Simulation summary

| crystal | system | method | remark | result |
|---|---|---|---|---|
| amorphous InGaZnO4 (a-InGaZnO4) | O atom (bonded to 1 In, 1 Ga and 2 Zn; 3.56 Å from the defect) at an O vacancy holding one H (charge -1; as H on metal; the missing O was bonded to 3 In; nearest metals In at 1.9 Å, In at 2.0 Å, In at 2.2 Å, Zn at 3.0 Å and In at 3.1 Å) | HSE06 on r2SCAN geometries | such values missed their lab check; a learned potential made the glass; it may ionize in a larger cell; metals trap two of the electrons, and in HSE06 such forms are almost never as stable as charge +1; the sign means little, as η is near 1 | quadrupole coupling C_Q of ¹⁷O -1.30 MHz |
| amorphous In-Ga-Zn oxide (In:Ga:Zn = 2:1:1) | O atom (bonded to 2 In and 1 Ga; 3.56 Å from the defect) at an O vacancy holding two H (charge 0; as two H on metals; the missing O was bonded to 4 In; nearest metals In at 1.9 Å, In at 2.4 Å, In at 2.6 Å, In at 3.5 Å and In at 3.6 Å) | HSE06 on r2SCAN geometries | such values missed their lab check; a learned potential made the glass; includes a lasting rearrangement of the glass | quadrupole coupling C_Q of ¹⁷O 4.98 MHz |
| amorphous indium gallium zinc oxide with an atomic ratio of In:Ga:Zn = 1:3:2 | O atom (bonded to 2 In and 2 Ga at 1.84 to 2.61 Å), defect-free, melt-quenched sample 1 | r2SCAN with semicore states | such values missed their lab check; a learned potential made the glass | quadrupole coupling C_Q of ¹⁷O 5.50 MHz |
| non-crystalline Ga-Zn oxide of metal composition Ga:Zn = 1:2 | O atom (bonded to 3 Ga; 2.71 Å from the defect) at an O vacancy holding one H (charge -1; as H on metal; the missing O was bonded to 2 Ga and 1 Zn; nearest metals Zn at 1.6 Å, Ga at 1.8 Å, Zn at 3.0 Å, Ga at 3.2 Å and Zn at 3.3 Å) | r2SCAN | such values missed their lab check; a learned potential made the glass; metals trap two of the electrons, and in HSE06 such forms are almost never as stable as charge +1 | quadrupole coupling C_Q of ¹⁷O 4.96 MHz; field-gradient asymmetry η 0.54 |
| non-crystalline In-Ga oxide of metal composition In:Ga = 1:1 | O atom (bonded to 1 In and 2 Ga; 3.48 Å from the defect) at interstitial H (charge +1; as a hydroxyl; nearest metals In at 2.6 Å, In at 2.7 Å, Ga at 2.8 Å, In at 2.8 Å and Ga at 2.9 Å) | r2SCAN | such values missed their lab check; a learned potential made the glass | quadrupole coupling C_Q of ¹⁷O 6.16 MHz; field-gradient asymmetry η 0.37 |
| amorphous indium gallium zinc oxide with an atomic ratio of In:Ga:Zn = 3:1:2 | O atom (bonded to 2 In and 2 Zn; 3.06 Å from the defect) at an O vacancy holding one H (charge +1; as H on metal; the missing O was bonded to 3 In and 1 Ga; nearest metals In at 2.0 Å, In at 2.2 Å, In at 2.3 Å, Ga at 2.8 Å and Zn at 3.2 Å) | r2SCAN | such values missed their lab check; a learned potential made the glass | quadrupole coupling C_Q of ¹⁷O 1.57 MHz; field-gradient asymmetry η 0.57 |
| amorphous In-Ga-Zn oxide (In:Ga:Zn = 5:1:6) | O atom (bonded to 4 Zn; 2.91 Å from the defect) at an O vacancy holding one H (charge -1; as H on metal; the missing O was bonded to 2 In and 2 Zn; nearest metals In at 1.6 Å, In at 1.9 Å, In at 2.5 Å, Zn at 2.5 Å and Zn at 2.8 Å) | r2SCAN | such values missed their lab check; a learned potential made the glass; it may ionize in a larger cell; metals trap two of the electrons, and in HSE06 such forms are almost never as stable as charge +1; includes a lasting rearrangement of the glass | quadrupole coupling C_Q of ¹⁷O -1.27 MHz; field-gradient asymmetry η 0.48 |
| amorphous indium gallium zinc oxide with an atomic ratio of In:Ga:Zn = 1:1:2 | O atom (bonded to 1 In and 2 Ga; 3.28 Å from the defect) at interstitial H (charge -1; as H on metal; nearest metals Ga at 1.6 Å, Zn at 2.1 Å, Zn at 3.0 Å, In at 3.2 Å and Zn at 3.3 Å) | r2SCAN | such values missed their lab check; a learned potential made the glass; usually not the lowest form at this charge; includes a lasting rearrangement of the glass | quadrupole coupling C_Q of ¹⁷O 5.15 MHz; field-gradient asymmetry η 0.15 |
| amorphous indium gallium zinc oxide with an atomic ratio of In:Ga:Zn = 2:2:1 | O atom (bonded to 1 In, 2 Ga and 1 Zn at 1.85 to 2.45 Å), defect-free, melt-quenched sample 3 | r2SCAN with semicore states | such values missed their lab check; a learned potential made the glass; the sign means little, as η is near 1 | quadrupole coupling C_Q of ¹⁷O -2.84 MHz |
| amorphous indium gallium zinc oxide with an atomic ratio of In:Ga:Zn = 4:2:3 | O atom (bonded to 2 In, 1 Ga and 1 Zn; 3.88 Å from the defect) at an O vacancy holding one H (charge -1; as H on metal; the missing O was bonded to 3 In; nearest metals In at 1.4 Å, In at 2.1 Å, In at 2.3 Å, Zn at 2.9 Å and Zn at 3.3 Å) | HSE06 on r2SCAN geometries | such values missed their lab check; a learned potential made the glass; it may ionize in a larger cell; metals trap two of the electrons, and in HSE06 such forms are almost never as stable as charge +1 | quadrupole coupling C_Q of ¹⁷O -3.29 MHz |
| amorphous indium gallium zinc oxide with an atomic ratio of In:Ga:Zn = 5:1:3 | O atom (bonded to 4 In; 3.93 Å from the defect) at interstitial H (charge +1; as a hydroxyl; nearest metals In at 2.6 Å, Zn at 2.6 Å, In at 2.6 Å, In at 2.6 Å and In at 2.7 Å) | LAK on r2SCAN geometries | such values missed their lab check; a learned potential made the glass | quadrupole coupling C_Q of ¹⁷O 1.98 MHz |